Calculations on wurtzite Al₀.₇₅Sc₀.₂₅N alloyed with Y at 16.7% of the cation sites (stress-free, Al₂₈Sc₁₂Y₈N₄₈ SQS supercell, one configuration) with r²SCAN+rVV10 yield a volume per cation site of 24.60 Å³, a c/a ratio of 1.509 and a mean internal parameter u of 0.4000.

Calculations on Hf₀.₅Zr₀.₅O₂ (Pca2₁) doped with Ce at 6.25% of the cation sublattice (biaxially strained (-3%) (111) film, single Hf₁₅Zr₁₅Ce₂O₆₄ SQS, coherent polarization reversal, O-crossing path through Pbcm (cation planes traversed)) with r²SCAN+rVV10 yield a volume per cation site (at the transition state) of 32.28 Å³ and a calculated band gap (at the transition state) of 2.4 eV.

With r²SCAN+rVV10, we obtain for Zn-Ta co-doped h-BN-like GaN (4.17% Zn, 2.08% Ta of cation sites), constrained to be planar (stress-free, Ga₄₅Zn₂TaN₄₈ SQS supercell, one configuration) a volume per cation site of 22.35 Å³ and a c/a ratio of 1.426.

Calculations on wurtzite ZnO alloyed with Be at 50% of the cation sites (stress-free, Zn₂₄Be₂₄O₄₈ SQS supercell, one configuration) with r²SCAN+rVV10 yield a volume per cation site of 18.12 Å³, a c/a ratio of 1.615 and a mean internal parameter u of 0.3793.

Calculations on non-polar orthorhombic (Pbcn) Hf0.5Zr0.5O2 with Ge on 37.5% of the cation sites (stress-free, one quasi-random Ge12Hf10Zr10O64 cell) with r²SCAN+rVV10 yield a volume per cation site of 32.11 Å³.

Calculations on polar orthorhombic (Pca21) HfO₂ with In on 12.5% of the cation sites and compensating vacancies on 3.12% of the O sites (zero external stress, single Hf₂₈In₄O₆₂ SQS cell, lowest-lying free (unconstrained) switching path found, 32-f.u. cell) with r²SCAN+rVV10 (remark: the saddle is unconfirmed) yield a volume per cation site (at the transition state) of 33.28 Å³ and a calculated band gap (at the transition state) of 4.4 eV.

With r²SCAN+rVV10, we obtain for polar orthorhombic (Pca21) Hf₀.₅Zr₀.₅O₂ with Y on 6.25% of the cation sites and compensating vacancies on 1.56% of the O sites ((001) film, equibiaxial strain 0%, one SQS realization (Hf₁₅Zr₁₅Y₂O₆₃), lowest unconstrained path found for polarization switching in 32 f.u.) a volume per cation site (at the transition state) of 33.96 Å³ and a calculated band gap (at the transition state) of 4.1 eV.

With r²SCAN+rVV10, we obtain for wurtzite ZnO alloyed with Be at 8.33% of the cation sites (zero external stress, single Zn₄₄Be₄O₄₈ SQS cell, lowest-lying free (unconstrained) switching path found, 48-f.u. cell) a volume per cation site (at the transition state) of 22.89 Å³, a c/a ratio (at the transition state) of 1.616 and a calculated band gap (at the transition state) of 1.4 eV.

With r²SCAN+rVV10, we obtain for ZB AlN containing 12.5% magnesium and 4.17% molybdenum (cation basis) (stress-free, Al₄₀Mg₆Mo₂N₄₈ SQS supercell, one configuration) a volume per cation site of 21.65 Å³.

With r²SCAN+rVV10, we obtain for O-deficient, La-doped monoclinic Hf₀.₅Zr₀.₅O₂ (P21/c), 6.25% of cation sites holding La and 1.56% of O sites empty for charge neutrality (in-plane cell vectors of the polar phase's (001) plane scaled by +1% biaxial strain, own orientation of lowest energy, one special quasi-random Hf₁₅Zr₁₅La₂O₆₃ cell) a volume per cation site of 35.35 Å³ and a mean in-plane stress (positive if tensile) of 3.1 GPa.

With r²SCAN+rVV10, we obtain for Hf₀.₅Zr₀.₅O₂ in the polar orthorhombic Pca2_1 structure with Gd replacing 12.5% and Ce replacing 6.25% of the cations, charge-balanced by vacancies on 3.12% of the O sites (zero stress, one Hf₁₃Zr₁₃Gd₄Ce₂O₆₂ SQS supercell, coherent switching, oxygen moving across the cation planes, Pbcm pathway) (remark: the polar phase is strongly distorted; a more distorted form of the stress-free polar phase is lower; 4f levels left out) a volume per cation site (at the transition state) of 34.40 Å³ and a calculated band gap (at the transition state) of 2.1 eV.

With r²SCAN+rVV10, we obtain for polar orthorhombic (Pca21) Hf₀.₅Zr₀.₅O₂ with Mg on 3.12% of the cation sites and compensating vacancies on 1.56% of the O sites ((111) film, equibiaxial strain 0%, one SQS realization (Zr₁₆Hf₁₅MgO₆₃), lowest unconstrained path found for polarization switching in 32 f.u.) a volume per cation site (at the transition state) of 33.43 Å³ and a calculated band gap (at the transition state) of 4.5 eV.

Calculations on O-deficient, Lu-doped monoclinic Hf₀.₅Zr₀.₅O₂ (P21/c), 6.25% of cation sites holding Lu and 1.56% of O sites empty for charge neutrality (in-plane cell vectors of the polar phase's (111) plane scaled by 0% biaxial strain, own orientation of lowest energy, one special quasi-random Hf₁₅Zr₁₅Lu₂O₆₃ cell) with r²SCAN+rVV10 (remark: the monoclinic phase is strongly distorted) yield a volume per cation site of 35.39 Å³ and a mean in-plane stress (positive if tensile) of 3.2 GPa.

Calculations on polar orthorhombic (Pca21) Hf₀.₅Zr₀.₅O₂ with Co on 3.12% of the cation sites and compensating vacancies on 1.56% of the O sites (zero pressure, single Zr₁₆Hf₁₅CoO₆₃ SQS realization, uniform (no nucleation or domain walls) switching through the tetragonal phase) with r²SCAN+rVV10 yield a volume per cation site (at the transition state) of 33.49 Å³ and a calculated band gap (at the transition state) of 2.3 eV.

Calculations on polar orthorhombic (Pca21) HfO₂ with Yb on 12.5% of the cation sites and compensating vacancies on 3.12% of the O sites (zero stress, single Hf₂₈Yb₄O₆₂ SQS cell, homogeneous polarization switching with polar and spacer layers interchanged) with r²SCAN+rVV10 (remark: 4f levels left out) yield a volume per cation site (at the transition state) of 33.66 Å³ and a calculated band gap (at the transition state) of 4.5 eV.

With r²SCAN+rVV10, we obtain for tetragonal (P42/nmc) ZrO₂ co-doped with 3.12 at.% Gd and 3.12 at.% Ta (cation basis) (stress-free, Zr₃₀GdTaO₆₄ SQS supercell, one configuration) a volume per cation site of 33.74 Å³.

With r²SCAN+rVV10, we obtain for polar Pca2₁ ZrO₂ with cation-site fractions of 12.5% Gd and 12.5% Nb (zero stress, one Zr₂₄Gd₄Nb₄O₆₄ SQS supercell, coherent switching, oxygen moving across the cation planes, Pbcm pathway) (remark: 4f levels left out) a volume per cation site (at the transition state) of 33.69 Å³ and a calculated band gap (at the transition state) of 3.5 eV.

With r²SCAN+rVV10, we obtain for polar Pca2₁ ZrO₂ with cation-site fractions of 3.12% La and 3.12% Ta (zero external stress, single Zr₃₀LaTaO₆₄ SQS cell, lowest-lying free (unconstrained) switching path found, 32-f.u. cell) a volume per cation site (at the transition state) of 34.24 Å³ and a calculated band gap (at the transition state) of 4.4 eV.

Calculations on Pca2₁ HfO₂ (in-plane cell vectors of the polar phase's (111) plane scaled by 0% biaxial strain, own orientation of lowest energy) with r²SCAN+rVV10 yield a volume per cation site of 33.10 Å³ and a mean in-plane stress (positive if tensile) of 0.0 GPa.

Calculations on wurtzite Al₀.₆₇Sc₀.₃₃N alloyed with Ga at 8.33% of the cation sites (ε = 0% (biaxial), (0001) film, Al₂₈Sc₁₆Ga₄N₄₈ SQS supercell, collective wurtzite-to-wurtzite inversion via the layered-hexagonal geometry) with r²SCAN+rVV10 yield a volume per cation site (at the transition state) of 20.89 Å³, a c/a ratio (at the transition state) of 1.385 and a calculated band gap (at the transition state) of 1.9 eV.

With r²SCAN+rVV10, we obtain for layered hexagonal (held flat) AlN with Zn on 8.33% of the cation sites and Zr on 8.33% of the cation sites (stress-free, one quasi-random Al40Zn4Zr4N48 cell) a volume per cation site of 20.57 Å³ and a c/a ratio of 1.279.

With r²SCAN+rVV10, we obtain for rock salt Zn0.67Mg0.33O with Ga on 12.5% of the cation sites and compensating vacancies on 6.25% of the cation sites (stress-free, one quasi-random Zn23Mg16Ga6O48 cell) a volume per cation site of 18.75 Å³.

With r²SCAN+rVV10, we obtain for polar orthorhombic (Pca21) HfO₂ with Gd on 6.25% of the cation sites and compensating vacancies on 1.56% of the O sites ((111) layer biaxially strained by +1%, one Hf₃₀Gd₂O₆₃ quasirandom cell, no configurational averaging) a volume per cation site of 33.95 Å³, a mean polar displacement of the anions from their fluorite sites of 0.265 Å and a mean in-plane stress (positive if tensile) of 3.7 GPa.

With r²SCAN+rVV10, we obtain for wurtzite GaN alloyed with B at 8.33% of the cation sites ((0001) layer biaxially strained by -2%, one Ga₄₄B₄N₄₈ quasirandom cell, no configurational averaging) a volume per cation site of 20.89 Å³, a c/a ratio of 1.680, a mean internal parameter u of 0.3723 and a mean in-plane stress (positive if tensile) of -10.3 GPa.

Calculations on polar orthorhombic (Pca21) Hf0.5Zr0.5O2 ((001) film at +1% biaxial strain, one quasi-random Hf16Zr16O64 cell, uniform polarization reversal with oxygen crossing the cation planes, through Pbcm) with r²SCAN+rVV10 yield a volume per cation site (at the transition state) of 32.92 Å³ and a calculated band gap (at the transition state) of 4.5 eV.

With r²SCAN+rVV10, we obtain for layered hexagonal (held flat) AlN with Sc on 41.7% of the cation sites (clamped to the wurtzite phase's (0001) plane at +2% biaxial strain, one quasi-random Al28Sc20N48 cell) a volume per cation site of 21.72 Å³, a c/a ratio of 1.306 and a mean in-plane stress (positive if tensile) of -11.8 GPa.

Calculations on polar orthorhombic (Pca21) Hf0.5Zr0.5O2 with Sc on 6.25% of the cation sites and compensating vacancies on 1.56% of the O sites ((001) film at -2% biaxial strain, one quasi-random Hf15Zr15Sc2O63 cell, uniform polarization reversal with the polar and spacer layers swapping roles) with r²SCAN+rVV10 yield a volume per cation site (at the transition state) of 32.57 Å³ and a calculated band gap (at the transition state) of 4.3 eV.

With r²SCAN+rVV10, we obtain for polar orthorhombic (Pca21) HfO2 with Ca on 3.12% of the cation sites and compensating vacancies on 1.56% of the O sites ((111) film at +1% biaxial strain, one quasi-random Hf31CaO63 cell, uniform polarization reversal with oxygen crossing the cation planes, through Pbcm) a volume per cation site (at the transition state) of 33.08 Å³ and a calculated band gap (at the transition state) of 4.0 eV.

With r²SCAN+rVV10, we obtain for polar orthorhombic (Pca21) HfO2 with Lu on 6.25% of the cation sites and Nb on 6.25% of the cation sites (stress-free, one quasi-random Hf28Lu2Nb2O64 cell) a volume per cation site of 33.19 Å³ and a mean polar displacement of the anions from their fluorite sites of 0.286 Å.

Calculations on polar orthorhombic (Pca21) Hf₀.₅Zr₀.₅O₂ with Ga on 6.25% of the cation sites and compensating vacancies on 1.56% of the O sites (in-plane cell vectors of the polar phase's (111) plane scaled by +2% biaxial strain, own orientation of lowest energy, one special quasi-random Hf₁₅Zr₁₅Ga₂O₆₃ cell) with r²SCAN+rVV10 yield a volume per cation site of 34.02 Å³ and a mean in-plane stress (positive if tensile) of 5.2 GPa.

With r²SCAN+rVV10, we obtain for GaN (wurtzite), Mg content 8.33% and Hf content 8.33% of cation sites (zero external stress, single Ga₄₀Mg₄Hf₄N₄₈ SQS cell, lowest-lying free (unconstrained) switching path found, 48-f.u. cell) a volume per cation site (at the transition state) of 23.96 Å³, a c/a ratio (at the transition state) of 1.623 and a calculated band gap (at the transition state) of 2.1 eV.

With r²SCAN+rVV10, we obtain for rock-salt Al₀.₈₃Sc₀.₁₇N doped with 8.33 at.% Lu (cation basis) (stress-free, Al₃₆Sc₈Lu₄N₄₈ SQS supercell, one configuration) a volume per cation site of 18.51 Å³.